Computed values

Crystal  Symmetry  System  expt.  Functional  Result
Cu2O4Pd  C2/c  -  -  PBEsol  lattice parameter a 7.540 Å; b-axis lattice constant 10.10 Å; c 5.332 Å
ordered W0.5Mo0.5S2  -  neutral S vacancy defect (Vac_S) (next to 2 Mo and 1 W) in a sheet, 36-atom cell  -  PBE0  conduction band minimum below the vacuum level 4.21 eV
NbWS4  Cm  sheet, 1 layer  -  PBE+D3(BJ)  formation energy -0.94 eV per atom
ordered Ta0.5Nb0.5Ru  P4/mmm  -  -  PET-OMat-S (machine-learned potential)  GH 74.95 GPa; Hill-averaged Young's modulus 202.4 GPa; elastic stiffness coefficient c11 355.4 GPa; elastic stiffness coefficient c12 148.8 GPa; elastic stiffness coefficient c13 177.4 GPa; elastic stiffness coefficient c33 310.8 GPa
MgZr3(111)  Pm-3m  7.7 Å film  -  PBE  D(E) averaged from about 0.2 eV below to about 0.2 eV above EF 1.635 states/eV per atom
Al2O3(11-20)  R-3  9.6 Å film  Al2O3 (phase not stated): electron affinity 1.92 eV  rSCAN  conduction band minimum below the vacuum level 3.47 eV
As2LaO8Sc  I-4m2  -  -  PBE  GH 39.27 GPa; Hill-averaged Young's modulus 105.4 GPa; highest Γ-point phonon frequency of the simulation cell 849.5 cm-1; mixing energy relative to LaAsO4 and ScAsO4 in the I41/amd structure 63.39 meV per atom; Poisson's ratio (Voigt–Reuss–Hill average) 0.342; longitudinal sound speed in the polycrystalline material 5.941 km s⁻¹
ordered Sc0.25Al0.75N(010)  Cm  4.8 Å film  -  LDA  calculated direct band gap 1.976 eV
TaTe4W  P-6m2  neutral Ta antisite on the W site (Ta_W), 24-atom cell, from the pure elements  -  rev-vdW-DF2  formation enthalpy -0.79 eV
ordered In0.5Ga0.5S0.5Se0.5  Cm  2D slab, 1 layer  -  r2SCAN+D3(BJ)  calculated band gap 2.17 eV
FeNi(100)  C2/m  16.4 Å film  -  PBE  magnetic moment per atom 1.66 Bohr magnetons per atom
HfZrO4  Pmmn  (010) surface, 8.9 Å film  -  r²SCAN  conduction band minimum below the vacuum level 1.77 eV